Computed values

crystal, symmetry, theory, atomic volume [Å³/atom]
aluminum antimonate (AlSbO₄), P2/c, DFT-r2SCAN, 10.0